Computed values

## MnP-type platinum monosilicide (110) surface, film thickness 7.6 Å
MACE-MPA-0 (machine-learned potential) results
surface formation energy: 1.42 J m-2